Simulation summary

## Ca3Rh8In [Cm]
DFT-PBEsol results
density of states within about 0.4 eV of the Fermi energy: 1.046 states/eV per atom

## KN3 [R-3m], (10-10) surface, 10.7 Å film
LAK results
calculated smallest valence-to-conduction band gap at the same k-point: 2.527 eV

## MnGa5 [I4/mcm], Zn substituting for Ga (9-fold site), 1 in 20
DFT-PBEsol results
density of states within about 0.4 eV of the Fermi energy: 0.623 states/eV per atom
DOS spin polarization near E_F: -15.85 %
total magnetization of the cell: 5.901 μB
maximum local spin moment: 1.552 μB

## Ir3Ni [Pmmm], neutral nickel-on-iridium antisite defect (next to 10 Ir and 2 Ni), supercell of 32 atoms
DFT-HSE06 results
density of states within about 0.4 eV of the Fermi energy: 0.819 states/eV per atom

## In3AlSe6 [Cm], phosphorus substitutional on selenium (site 2 of 6), 1 out of 18
HSE06+D3(BJ) results
remark: doubtful: it includes the strain energy of another functional's geometry
substitution energy: 2.44 eV

## Zr6IrCu5(010) surface [Cmmm], slab thickness = 13.6 Å
DFT-r2SCAN results
work function φ: 3.71 eV

## GeSi4C2 [Cm], Sn substituting for Si (site 5 of 8), 1 in 24
DFT (LDA) results
density of states within about 0.4 eV of the Fermi energy: 0.193 states/eV per atom

## Al2GeSe [I-42d]
DFT-r2SCAN results
harmonic mean of the directional hole effective masses: 0.531 m_e

## RbK2IrH6 [Fm-3m], strontium substitutional on rubidium, 1 out of 4
DFT-r2SCAN results
a-axis lattice constant: 8.471 angstrom
mean dopant–neighbour distance over the 6 closest atoms: 2.524 angstrom
lattice volume change on a per-atom basis: -0.982 %

## HfNbSn2S8, neutral Sn vacancy (site 2 of 2) in a sheet, 36-atom cell
HSE12s results
density of states within about 0.4 eV of the Fermi energy: 0.230 states/eV per atom

## NbCoCuIn(110) surface [F-43m], slab thickness = 8.7 Å
DFT-r2SCAN results
average distance from each atom to its closest neighbor: 2.507 angstrom
film thickness t from the outermost nuclear positions: 6.963 angstrom
min. internuclear distance: 2.412 angstrom

## Y8CN3 [R-3m]
DFT-HSE06 results
density of states within about 0.4 eV of the Fermi energy: 0.506 states/eV per atom